{"compound": "amorphous Si3N4 with 4.3 NH2 and 4.3 NH per nm²", "system": "band of the Hf-N stretch of N bonded to two C and Hf (mixed with the torsion of CH3 bonded to N; one mode per cell) at the reacting site after the step N-H* + Hf(NMe2)4 → N-Hf(NMe2)3* + HNMe2, 1.2 nm² cell", "method": "r2SCAN+rVV10", "remark": "such values missed their lab check in r2SCAN+rVV10; one small patch, and a learned potential made the glass; the product may have lower forms; less sure, as it couples to atoms that were held", "ν̃_harm [cm-1]": 304, "ν̃_harm with H replaced by ²H [cm-1]": 270}